DFT results

1. rhombohedral GeSi₃ [R3m], biaxially strained by +1.5% in the (0001) plane: GW (G0W0@PBE) computed band gap 0.97 eV
2. tetragonal bismuth titanium aluminum oxide Bi₃TiAl₂O₉ [P4/mmm]: DFT-LDA (remark: doubtful) density of states within about 0.4 eV of the Fermi level 0.184 states/eV per atom
3. double perovskite Sr2AlTaO6 [Fm-3m]: AM05 volume 11.8 Å³ per atom
4. Pt4S3Se5 [P3m1], +3% shear strain between [0001] and [1-100]: optB88-vdW density of states within about 0.4 eV of the Fermi level 0.180 states/eV per atom, energy relative to the unstrained cell 1.292 meV/atom, shear stress 0.636 GPa
5. cubic Al₄PSb₃ [P-43m], +1% strain applied along the [111] axis: GLLB-SC hole mass (harmonic mean over directions) 0.243 m_e
6. 2H delafossite silver aluminate: GGA-PBE computed smallest direct gap 2.687 eV
7. monoclinic tungsten molybdenum telluride WMoTe₄ [P2₁/m]: PBE+D3(BJ) shortest distance from W to its first shell of neighbours 2.716 Å, longest distance from W to its first shell of neighbours 2.848 Å
8. trigonal scandium aluminum nitride ScAlN₂ [P3m1]: vdW-DF2 volume 13.2 Å³ per atom
9. cubic cesium lithium molybdenum sulfide CsLiMoS₄ [F-43m]: GGA-PBEsol volume 39.5 Å³ per atom
10. Ba2NF [P-3m1], +3% biaxial strain in the (0001) plane: HSE06@PBE computed band gap 2.31 eV
11. cubic intermetallic Au₄PbBi [F-43m], biaxially strained by -0.8% in the (001) plane: GGA-PBE density of states within about 0.2 eV of the Fermi level 0.357 states/eV per atom, mean in-plane stress, positive in tension -0.326 GPa
12. trigonal cadmium zinc sulfide CdZnS₂ [P3m1], biaxially strained by -1% in the (11-20) plane: GGA-PBEsol (remark: without LO-TO splitting) highest zone-center phonon 331 cm⁻¹
13. rhombohedral Ge₃N₈Sn₃ [R3]: GGA-PBE electron effective mass 0.12 electron masses
14. 9R-barium manganite [R-3m]: GGA-PBE (remark: not the ground state; doubtful: it includes the strain energy of another functional's geometry) formation energy -2.29 eV per atom
15. Ni2AsBr [P-4m2]: MACE-MPA-0 (machine-learned potential) (remark: without LO-TO splitting) highest zone-center phonon 234 cm⁻¹
16. Ta3N5 [Cmcm], -3% biaxial strain in the (001) plane: HSE06@PBE computed band gap 2.20 eV